Computed values

| compound | space group | system | functional | remark | result |
|---|---|---|---|---|---|
| the reaction OH* → H* + O* on Ru(0001) precovered with 11.8 O per nm² | - | 1.02 nm² cell | rev-vdW-DF2 | this method missed its lab check on clean surfaces' barriers; the layer rearranges into a higher form than its reference, and a lower one may exist | Ea from the adsorbed reactant 1.37 eV; reverse activation energy relative to the separately adsorbed products 0.98 eV; transition-state destabilisation relative to the clean surface, both energies referenced to the gas (positive = less stable) 1.01 eV |
| α-quartz SiO2 | P3221 | vacancy of Si next to interstitial Li, charge -2, spin 1/2, about C1 symmetry, nucleus: O with 2 Si at 1.60 to 1.65 Å, 4.83 Å from the atom with the most spin | hybrid DFT (HSE06) | HSE06, which gave the structure, may spread the hole too far | isotropic hyperfine interaction with the oxygen-17 nucleus -3.83 MHz; uniaxial hyperfine constant b of the oxygen-17 nucleus (A∥ = a + 2b) -2.02 MHz; ¹⁷O NQCC -5.60 MHz; EFG asymmetry (Vxx − Vyy)/Vzz 0.15; integrated spin magnetization in the atom's Voronoi volume 0.010 electrons; l = 0 projected spin population in the atom's PAW sphere 0.001 electrons |
| amorphous InGaZnO4 with 6.9 OH groups per square nanometer | - | reaction O-SiHCl2* + H2O → O-SiHCl(OH)* + HCl (co-reactant's ligand exchange; following O-H* + SiHCl3 → O-SiHCl2* + HCl; the grafted Si is bonded to one O of the surface), 1.16 nm² cell | RPBE//r2SCAN+rVV10 | r2SCAN+rVV10 missed its lab check on barriers; a higher saddle may lie on the way; a lower path may exist; one patch of a glass that a learned potential made; the saddle covers only part of the step | Ea from the adsorbed state 1.40 eV; TS energy vs. separated reactants 1.11 eV; activation energy of the reverse reaction starting from the adsorbed products 1.11 eV |
| MoOBr2 adsorbed on the Mo (110) facet | - | - | detailed balance with unit sticking on RPBE//rev-vdW-DF2 | the same calculation in rev-vdW-DF2 missed its lab check on binding energies; some starts fell apart, so it may be short-lived | desorption rate constant at 200 °C, log10(k/s⁻¹) -16.1; desorption rate constant at 300 °C, log10(k/s⁻¹) -10.1; desorption rate constant at 400 °C, log10(k/s⁻¹) -6.0 |